DFT results

formula & space group & system & functional & remark & net spin on the atom (in its Voronoi cell) [electrons] \\
\hline
diamond cubic Si & Fd-3m & Ge on Si's site next to N on Si's site, charge 0, spin 1/2, about C3v symmetry, nucleus: Si with 4 Si at 2.35 to 2.36 Å, 7.6 Å from the atom with the most spin, mean of 3 alike & PBEsol on HSE06 geometries & sensitive to the k-mesh & 0.009 \\